DFT results

formula  symmetry  case  method  remark  result
calcium diiodide (CaI2)  R-3m  neutral Ca vacancy, 36-site supercell  rVV10  doubtful: the moment doesn't fit the electron count, so bands are partly filled on this k-mesh  net spin magnetisation per cell 1.75 Bohr magnetons; highest spin moment of any atom 0.205 Bohr magnetons
orthorhombic zinc silicon nitride  Pna21  substitutional Ag impurity at the Zn site, 1-in-8 replacement  r2SCAN+D4  -  net spin magnetisation per cell 1 Bohr magnetons; highest spin moment of any atom 0.266 Bohr magnetons
hexagonal iron monogermanide  P6/mmm  substitutional Cr impurity at the Fe site, 1-in-18 replacement  DFT-HSE06  doubtful  net spin magnetisation per cell 42.8 Bohr magnetons
NaRaIrH6  F-43m  neutral antisite Ir on the Na sublattice, 36-site supercell  PBEsol+D3(BJ)-ATM  -  net spin magnetisation per cell 2 Bohr magnetons; highest spin moment of any atom 1.541 Bohr magnetons